Simulation summary

diamond cubic Si in Fd-3m, Ge on Si's site next to interstitial H, net spin 1 μB at charge 0 and 0 μB at charge -1, in a metastable form at charge 0 | HISS (remark: one charge is never the lowest (negative U); such barriers missed their lab check, and real ones can be far lower) | classical electron capture barrier at charge 0 from the configuration coordinate diagram: 0.80 eV | Marcus barrier height for electron trapping at the defect with charge 0: 0.65 eV | E_b (Marcus), hole capture, q = -1: 0.34 eV
alpha-alumina, aluminum vacancy, net magnetization 3 μB (q = 0), 2 μB (q = -1) | HISS (remark: the spin is unsure; the carrier changes its orbital on the way; from an extrapolated curve; such barriers missed their lab check, and real ones can be far lower) | classical hole capture barrier at charge -1 from the configuration coordinate diagram: 0.05 eV
alpha-quartz silica in P3_221, beryllium on the silicon site, net magnetization 1 μB (q = +1), 0 μB (q = 0) | DD-r2SCAN (remark: the same atoms are lower as another defect; the spin is unsure; from an extrapolated curve; such barriers missed their lab check, and real ones can be far lower) | classical hole capture barrier at charge 0 from the configuration coordinate diagram: 0.12 eV
hafnium oxide in Pca2_1, titanium on the hafnium site, net magnetization 2 μB (q = +2), 1 μB (q = +1) | DD-r2SCAN (remark: the same atoms are lower as another defect; from an extrapolated curve; such barriers missed their lab check, and real ones can be far lower) | classical hole capture barrier at charge +1 from the configuration coordinate diagram: 0.04 eV | E_b (Marcus), hole capture, q = +1: 0.04 eV
InGaZnO4 in P2/m, interstitial F, with its cations ordered, net spin 3 μB at charge +2 and 2 μB at charge +1, in a metastable form at charge +1 | HSE06 (remark: the same atoms are lower as another defect; the carrier changes its orbital on the way; such barriers missed their lab check, and real ones can be far lower) | classical hole capture barrier at charge +1 from the configuration coordinate diagram: 0.23 eV
β-silicon nitride in P6_3/m, nitrogen-on-silicon antisite, net magnetization 1 μB (q = -2), 0 μB (q = -3) | HSE06 (remark: the carrier changes its orbital on the way; from an extrapolated curve; such barriers missed their lab check, and real ones can be far lower) | classical hole capture barrier at charge -3 from the configuration coordinate diagram: 0.83 eV
gallium nitride, mercury on the gallium site, net magnetization 1 μB (q = 0), 0 μB (q = -1) | HSE06 (remark: from an extrapolated curve; such barriers missed their lab check, and real ones can be far lower) | classical hole capture barrier at charge -1 from the configuration coordinate diagram: 0.10 eV
4H-SiC in P63mc, interstitial H, net spin 1 μB at charge 0 and 0 μB at charge -1, in a metastable form at charge -1 | DD-r2SCAN (remark: one charge is never the lowest (negative U); such barriers missed their lab check, and real ones can be far lower) | classical electron capture barrier at charge 0 from the configuration coordinate diagram: 0.87 eV | Marcus barrier height for electron trapping at the defect with charge 0: 0.77 eV | E_b (Marcus), hole capture, q = -1: 0.16 eV
aluminum nitride, nickel on the aluminum site, net magnetization 2 μB (q = +1), 3 μB (q = 0) | r2SCAN (remark: such barriers missed their lab check, and real ones can be far lower) | classical hole capture barrier at charge 0 from the configuration coordinate diagram: 0.07 eV
c-indium oxide, beryllium on the indium site, In site type: 6 × O at mean 2.19 Å, spin polarization 2 μB at q = +1 and 1 μB at q = 0 | r2SCAN (remark: the same atoms are lower as another defect; the host also self-traps holes; from an extrapolated curve; such barriers missed their lab check, and real ones can be far lower) | classical hole capture barrier at charge 0 from the configuration coordinate diagram: 0.05 eV | E_b (Marcus), hole capture, q = 0: 0.05 eV
hexagonal La2O3 in P-3m1, Mn on La's site, net spin 3 μB at charge +1 and 4 μB at charge 0, in a metastable form at charge 0 | HISS (remark: one charge is never the lowest (negative U); the host also self-traps holes; from an extrapolated curve; such barriers missed their lab check, and real ones can be far lower) | classical hole capture barrier at charge 0 from the configuration coordinate diagram: 0.02 eV